Calculated properties

## RbKMgO2 (space group I4mm)
DFT (PBEsol) results
formation energy: -1.4 eV per atom

## Y4Al2O (space group I4/mmm)
DFT (PBEsol) results
formation energy: -1.1 eV per atom

## Zn4S3Te (space group P-4m2)
vdW-DF2 results
formation energy: -0.8 eV per atom

## Co5AlIn2 (space group I4/mmm)
HSE06 hybrid DFT results
remark: doubtful
formation energy: -0.1 eV per atom

## WMoIrPt (space group Pmmm)
RPA@r²SCAN results
formation energy: -0.3 eV per atom

## AgCu2Al2 (space group P3m1)
PET-MAD-S 1.6 (machine-learned potential) results
formation energy: -0.1 eV per atom

## AlP (space group P-6m2)
DFT-LDA results
formation energy: -0.2 eV per atom
measured: AlP (F-43m): formation enthalpy = -166.5 kJ/mol (single crystal, 298 K)

## TaNbN2 (space group Amm2)
HSE06 hybrid DFT results
formation energy: -1.2 eV per atom

## Hf2SnSb3 (space group P-4m2)
HSE06 hybrid DFT results
formation energy: -0.5 eV per atom

## ZnSnSe3 (space group R-3)
SevenNet-0 (machine-learned potential) results
formation energy: -0.4 eV per atom

## Zr2NbC2N (space group I4/mmm)
HSE06 hybrid DFT results
formation energy: -1.1 eV per atom

## ScRhNi2 (space group P4/mmm)
MS-B86bl results
formation energy: -0.5 eV per atom

## PdNi3Si2 (space group P4mm)
MACE-MPA-0 (machine-learned potential) results
formation energy: -0.5 eV per atom

## La2Ru3Pt (space group R-3m)
BEEF-vdW results
formation energy: -0.4 eV per atom

## LaNiCuSi (space group P63mc)
HSE06 hybrid DFT results
remark: doubtful: it includes the strain energy of another functional's geometry
formation energy: -0.5 eV per atom

## Ti4SiC2Sb (space group P-6m2)
SevenNet-l3i5 (machine-learned potential) results
formation energy: -0.8 eV per atom

## Cu5Ge (space group C2/m)
PET-OMat-S (machine-learned potential) results
formation energy: 0.0 eV per atom

## CaLu2SnO6 (space group R3)
r²SCAN+D3(BJ) results
formation energy: -3.2 eV per atom

## Ga3AlAs4 (space group Pmm2)
DFT-LDA results
remark: doubtful: it includes the strain energy of another functional's geometry
formation energy: -0.3 eV per atom

## Ba2Al3GaTe8 (space group P-42m)
N12 results
formation energy: -0.8 eV per atom

## Ca2GaSn (space group P4/mmm)
HSE06 hybrid DFT results
formation energy: -0.5 eV per atom

## ScBr2Cl (space group P1)
DFT-LDA results
formation energy: -2.2 eV per atom

## MAX-phase Nb2GeC
HSE06 hybrid DFT results
formation energy: -0.7 eV per atom

## Sc5P4As (space group Immm)
DFT (PBEsol) results
formation energy: -1.5 eV per atom